{"formula": "rhombohedral NaLi3MnN3", "sg": "R-3", "xc": "r2SCAN meta-GGA", "Bader volume averaged over Na sites [Å³]": 8.9, "Bader volume averaged over Li sites [Å³]": 3.1, "Bader volume averaged over Mn sites [Å³]": 10.2, "Bader volume averaged over N sites [Å³]": 19.4}
{"formula": "monoclinic Ni8Si2B", "sg": "C2/m", "xc": "r2SCAN meta-GGA", "Bader volume averaged over Ni sites [Å³]": 10.6, "Bader volume averaged over Si sites [Å³]": 10.1, "Bader volume averaged over B sites [Å³]": 7.4}
{"formula": "monoclinic KInP2S7", "sg": "C2", "xc": "r2SCAN meta-GGA", "Bader volume averaged over K sites [Å³]": 24.2, "Bader volume averaged over In sites [Å³]": 15.3, "Bader volume averaged over P sites [Å³]": 10.3, "Bader volume averaged over S sites [Å³]": 31.4}
{"formula": "Rh2In", "sg": "Pnma", "xc": "r2SCAN meta-GGA", "Bader volume averaged over Rh sites [Å³]": 16.4, "Bader volume averaged over In sites [Å³]": 14.2}
{"formula": "monoclinic Rb2Pt(CO3)2", "sg": "C2/m", "xc": "r2SCAN meta-GGA", "Bader volume averaged over Rb sites [Å³]": 26.0, "Bader volume averaged over Pt sites [Å³]": 22.3, "Bader volume averaged over C sites [Å³]": 3.1, "Bader volume averaged over O sites [Å³]": 15.0}
{"formula": "SrHgAl", "sg": "Imm2", "xc": "r2SCAN meta-GGA", "Bader volume averaged over Sr sites [Å³]": 20.0, "Bader volume averaged over Hg sites [Å³]": 36.5, "Bader volume averaged over Al sites [Å³]": 22.2}
{"formula": "monoclinic Ag5AuF6", "sg": "C2/m", "xc": "r2SCAN meta-GGA", "Bader volume averaged over Ag sites [Å³]": 17.5, "Bader volume averaged over Au sites [Å³]": 20.1, "Bader volume averaged over F sites [Å³]": 11.9}
{"formula": "monoclinic Cu2SnF8", "sg": "C2/m", "xc": "r²SCAN+U", "Bader volume averaged over Cu sites [Å³]": 9.1, "Bader volume averaged over Sn sites [Å³]": 9.2, "Bader volume averaged over F sites [Å³]": 13.6}